Simulation summary

Task: estimate the HSE06 result for Ce3CCl5 [No. 15].
Answer: calculated least direct gap 3.29 eV

Q: What does r2SCAN give for Ca2Cu4Ga3Si [No. 115] (remark: metallic, and in good metals electrons carry most of the heat)?
A: The bulk over shear modulus is 2.53, the longitudinal sound speed is 4.76 km/s, the transverse sound speed is 2.42 km/s, the mean sound speed is 2.72 km/s, the Debye temperature is 314 K and the minimum lattice thermal conductivity is 0.81 W/(m K).

Task: estimate the r2SCAN result for Y16Mg3Pd4Al [No. 160].
Answer: mean Bader charge (Y) 1.02 e, mean Bader charge (Mg) -0.83 e, mean Bader charge (Pd) -2.63 e and mean Bader charge (Al) -2.70 e

Task: estimate the r2SCAN result for LaFe2Al3 [No. 63].
Answer: magnetic moment 0.0 μB/atom

Task: estimate the r2SCAN+rVV10 result for TlScP2S6 [No. 43] (remark: elastically unstable).
Answer: elastic constant (C44) 9.0 GPa, elastic constant (C55) -7.2 GPa and elastic constant (C66) 12.0 GPa

Q: What does r2SCAN give for TiMn2Ga4 [I4/mmm]?
A: The mean Bader charge (Ti) is 1.23 e, the mean Bader charge (Mn) is 0.30 e and the mean Bader charge (Ga) is -0.46 e.

Task: estimate the r2SCAN result for ZrNi4In [No. 216].
Answer: interband ε2 (3 eV) 15 and interband ε2 (5 eV) 8.8

Task: estimate the r2SCAN result for HfSbAs [No. 129].
Answer: nearest neighbours (As–As) 2.76 Å, nearest neighbours (Hf–As) 2.84 Å and nearest neighbours (Hf–Sb) 2.98 Å

Q: What does r2SCAN give for Cu2AsSe4 [P-42m]?
A: The nearest neighbours (Cu–Se) is 2.38 Å and the nearest neighbours (As–Se) is 2.39 Å.

Task: estimate the r2SCAN result for CaFe2Si3 [No. 63].
Answer: resistivity times mean free path along worst axis 45.1 ×10⁻¹⁶ Ω m²

Task: estimate the r2SCAN+U+rVV10 result for InTiVI6 [No. 5].
Answer: energy above hull 56 meV/atom, density 4.77 g/cm³ and formation energy with spin-orbit coupling -0.721 eV/atom

Q: What does r2SCAN+rVV10 give for BaCaCdAs2 [No. 36]?
A: The elastic constant (C44) is 24.5 GPa, the elastic constant (C55) is 30.8 GPa and the elastic constant (C66) is 43.7 GPa.

Task: estimate the r2SCAN result for LaYAg [I4mm].
Answer: electrons per atom (filled shells, Ag 4d) 9.7 and band centre from the Fermi level (filled shells, Ag 4d) -5.11 eV

Q: What does r2SCAN give for Chevrel phase HoMo6Se8?
A: The states at the Fermi level per eV per atom of its element (Ho 5d) is 0.20, the states at the Fermi level per eV per atom of its element (Mo 4d) is 0.82 and the states at the Fermi level per eV per atom of its element (Se 4p) is 0.26.

Task: estimate the r2SCAN+rVV10 result for Cs2SnAs2Te6 [No. 147].
Answer: mean Bader basin volume (Cs) 39.2 Å³, mean Bader basin volume (Sn) 21.0 Å³, mean Bader basin volume (As) 28.5 Å³ and mean Bader basin volume (Te) 45.5 Å³

Q: What does r2SCAN+rVV10 give for Ba3SrPo4 [No. 65]?
A: The mean Bader basin volume (Ba) is 30.2 Å³, the mean Bader basin volume (Sr) is 22.3 Å³ and the mean Bader basin volume (Po) is 60.0 Å³.